Simulation summary

formula & system & method & remark & result \\
\hline
a free-standing (011) film of 8 cation layers cut from polar orthorhombic (Pca21) Hf0.5Zr0.5O2 & polar axis c, Hf and Zr in alternate planes, at -1.5% biaxial strain, with 1 × (OH⁻ added on the positive face and H⁺ added on the negative face) per 36 Å² cell & one-shot HSE06 on r2SCAN+rVV10 orbitals and geometries & not checked against measurements; the bare film is only metastable & total-energy change per pair of compensating surface charges, relative to the bare film, with H2O consumed (negative if favored) -2.893 eV \\
freestanding HfO2 membrane with (001) faces and 6 cation layers, derived from the antipolar orthorhombic Pbca polymorph & hkl in the 10.0 × 5.2 × 5.0 Å cell setting, 2 H2O/52 Å² adsorbed on each face & one-shot HSE06 on r2SCAN+rVV10 orbitals and geometries & the same calculation in r2SCAN+rVV10 missed its lab check; the bare film is only metastable & mean H2O uptake energy per molecule, relative to the adsorbate-free film (negative if downhill) -1.710 eV \\